A sheet of MgCdCl4 (+1.5% in-plane biaxial strain) was studied in PBEsol, where its strain-induced change in total energy equals 1.860 meV/atom and its avg. in-plane σ2D (tension > 0) equals 0.630 N/m.

Within PBEsol, SnSiO4 (#3) (+0.75% uniaxial strain parallel to [010]) is found to have a strain-induced change in total energy of -0.029 meV/atom and a uniaxial normal stress (compression negative) of 0.231 GPa.

Within PET-MAD-S 1.6 (machine-learned potential), NbTi5O12 (C2/m) (-2.4% biaxial strain in the (001) plane) is found to have a strain-induced change in total energy of 15.82 meV/atom and a half-trace of the in-plane stress tensor (compression negative) of -10.26 GPa.

PbFCl-type calcium hydride bromide ((001)-plane biaxial strain: +2%) was studied in PBE+D3(BJ), where its strain-induced change in total energy equals 2.659 meV/atom and its half-trace of the in-plane stress tensor (compression negative) equals 1.062 GPa.

Ga6NP5 (C222) (+1.2% biaxial strain in the (001) plane) was studied in PET-OMat-S (machine-learned potential), where its strain-induced change in total energy equals 2.294 meV/atom and its half-trace of the in-plane stress tensor (compression negative) equals 1.604 GPa.

wurtzite gallium monoarsenide (#186) (-1.6% uniaxial strain parallel to [1-100]) was studied in PBEsol, where its strain-induced change in total energy equals 2.098 meV/atom and its uniaxial normal stress (compression negative) equals -1.790 GPa.

Li2CuSb (#216) ((001)-plane biaxial strain: +2%) was studied in PBEsol, where its strain-induced change in total energy equals 2.583 meV/atom and its half-trace of the in-plane stress tensor (compression negative) equals 1.442 GPa.

Within PBE, WO3 (tungstia) (#221) ((001)-plane biaxial strain: +1%) is found to have a strain-induced change in total energy of 5.344 meV/atom and a half-trace of the in-plane stress tensor (compression negative) of 6.049 GPa.

In3Ga2P2As3 (R3m) (+1% biaxial strain in the (0001) plane) was studied in PBEsol, where its strain-induced change in total energy equals 2.068 meV/atom and its half-trace of the in-plane stress tensor (compression negative) equals 1.293 GPa.

InGaSe2 (P4/mmm) (+1.5% biaxial strain in the (001) plane) was studied in PET-OMAD-S (machine-learned potential), where its strain-induced change in total energy equals 2.670 meV/atom and its half-trace of the in-plane stress tensor (compression negative) equals 1.226 GPa.

Zr6FeTe2 (#189) (-1.5% uniaxial strain parallel to [1-100]) was studied in PET-OMat-S (machine-learned potential), where its strain-induced change in total energy equals 1.402 meV/atom and its uniaxial normal stress (compression negative) equals -1.437 GPa.

Within PBE+D3(BJ), MgZnGe2O6 (#146) (-0.8% uniaxial strain parallel to [11-20]) is found to have a strain-induced change in total energy of 0.566 meV/atom and a uniaxial normal stress (compression negative) of -2.137 GPa.

Within revPBE+D3(BJ), Zn3SSeTe (#8) (-1.6% uniaxial strain parallel to [010]) is found to have a strain-induced change in total energy of 1.237 meV/atom and a uniaxial normal stress (compression negative) of -1.034 GPa.

Within PET-OMat-S (machine-learned potential), PtNiGeSi (Pm) (-1.5% biaxial strain in the (001) plane) is found to have a strain-induced change in total energy of 4.691 meV/atom and a half-trace of the in-plane stress tensor (compression negative) of -3.517 GPa.

Within PET-OMat-S (machine-learned potential), Co4AlSiO8 (#216) (-1.2% uniaxial strain parallel to [111]) is found to have a strain-induced change in total energy of 0.960 meV/atom and a uniaxial normal stress (compression negative) of -2.695 GPa.

Within LDA, Ag (metallic silver) (#166) (-3% uniaxial strain parallel to [1-100]) (remark: doubtful) is found to have a strain-induced change in total energy of 6.002 meV/atom.

hexagonal indium mononitride (ε = +1.5% along [1-100], all other strain components zero) was studied in PET-OMat-S (machine-learned potential), where its strain-induced change in total energy equals 2.160 meV/atom and its uniaxial normal stress (compression negative) equals 2.842 GPa.

Ge3Si (P3m1) (-2.25% biaxial strain in the (0001) plane, other dimensions held) was studied in PBEsol (remark: doubtful), where its strain-induced change in total energy equals 14.74 meV/atom.

Within PET-OMat-S+D3(BJ) (machine-learned potential), Cd4PTe2Br (#25) (ε = +2.4% along [100], all other strain components zero) is found to have a strain-induced change in total energy of 3.473 meV/atom and a uniaxial normal stress (compression negative) of 1.422 GPa.

CoAu2Cu (#12) ((100)-plane biaxial strain: +2%) was studied in SevenNet-0 (machine-learned potential), where its strain-induced change in total energy equals 6.551 meV/atom and its half-trace of the in-plane stress tensor (compression negative) equals 3.116 GPa.

Ti3V2Si3 (#193) ((10-10)-plane biaxial strain: -3%) was studied in PET-OMAD-S (machine-learned potential), where its strain-induced change in total energy equals 25.32 meV/atom and its half-trace of the in-plane stress tensor (compression negative) equals -10.12 GPa.

CdZn5SeTe5 (#156) ((11-20)-plane biaxial strain: +1.6%) was studied in PET-OMAD-S (machine-learned potential), where its strain-induced change in total energy equals 3.910 meV/atom and its half-trace of the in-plane stress tensor (compression negative) equals 1.377 GPa.

Within MEAM (force field), MnCoNi2 (#47) ((001)-plane biaxial strain: -0.8%) (remark: not the ground state) is found to have a strain-induced change in total energy of 1.478 meV/atom and a half-trace of the in-plane stress tensor (compression negative) of -2.619 GPa.

Within PET-MAD-S 1.6 (machine-learned potential), AgHgIn6 (#187) ((0001)-plane biaxial strain: -0.5%) (remark: doubtful: it relaxed to a cell whose proportions differ from the given one's by over 8%) is found to have a strain-induced change in total energy of 0.138 meV/atom and a half-trace of the in-plane stress tensor (compression negative) of -0.207 GPa.